DFT results

HSE06 gives Ca2ZrSnP2N2 (#10) (remark: doubtful: it includes the strain energy of another functional's geometry) an enthalpy of mixing ΔH_mix from the P2/m end members Ca2ZrSnN4 and Ca2ZrSnP4 of 332.9 meV atom⁻¹.